Computed values

Formula; Symmetry; System; Functional; Remark; Resonance frequency for phonon scattering [THz]
3C-SiC; F-43m; Na on C's site, charge +3, Na relaxed off the site; r2SCAN + T-matrix; "not checked against measurements; the defect's scattering is probably a little low; a weak resonance can come from the cell's size; rough, as an atom is too loosely held to be harmonic"; 1.9